Computed values

| Crystal | System | Functional | Remark | Initial-state O 1s binding-energy shift (relative to its element's mean in the defect-free film) [eV] | Initial-state O 1s binding-energy shift (relative to the same atom without the defect) [eV] |
|---|---|---|---|---|---|
| amorphous In-Ga-Zn oxide (In:Ga:Zn = 2:1:1) | O atom (bonded to 3 In and 1 Zn; 3.20 Å from the defect) at interstitial H (charge +1; as a hydroxyl; nearest metals Ga at 2.3 Å, Zn at 2.5 Å, In at 2.7 Å, Ga at 2.7 Å and Zn at 2.8 Å) | r²SCAN | not checked against measurements; a learned potential made the glass; without the cell's charged background, about 0.2 eV higher per unit of positive charge; with the core hole its sign may differ | 0.22 | 0.12 |